| crystal | space group | system | functional | remark | result |
|---|---|---|---|---|---|
| Sn3AsTe2 | C2/m | - | PBEsol | - | shortest nearest-neighbor distance 2.863 Å |
| Ag2Al | P-62m | neutral Ag-on-Al antisite (site 1 of 2), 27-atom cell | HSE06 | doubtful | density of states N(E) averaged over approximately E$_{F}$ ± 0.4 eV 0.170 states/eV per atom |
| Ga1 La1 Pd1 | P31m | In-for-Ga substitution, 1 out of 9 | SG4 | doubtful: it includes the strain energy of another functional's geometry | ΔE$_{sub}$ 0.21 eV |
| As4 Ca1 In2 Sr2 | C2/m | (010) face, film thickness 8.5 Å | WC | - | ionization potential 3.43 eV |
| Pd14 Sc1 Zn1 | P4/mmm | neutral B interstitial defect, 32-atom simulation cell, with respect to the elemental phases | optB88-vdW | doubtful: it includes the strain energy of another functional's geometry | formation enthalpy -0.62 eV |
| Al1 Ga7 N6 P2 | Cm | neutral Al-on-Ga antisite defect (site 6 of 7), supercell of 32 atoms | HSE06 | - | theoretical max. energy gap near E$_{F}$ 0.788 eV; theoretical gap between the highest occupied and lowest unoccupied levels 0.788 eV |
| F6 Tl2 V1 | Fm$\bar{3}$m | - | r2SCAN+rVV10 | doubtful: the run may have ended in a false, metastable or unconverged electronic or spin state | density of states N(E) averaged over approximately E$_{F}$ ± 0.4 eV 0.461 states/eV per atom |
| Pt4 Ta1 Zn3 | P4/mmm | neutral Pt-on-Zn antisite defect (site 2 of 2), supercell of 32 atoms | HISS | - | density of states N(E) averaged over approximately E$_{F}$ ± 0.4 eV 0.275 states/eV per atom |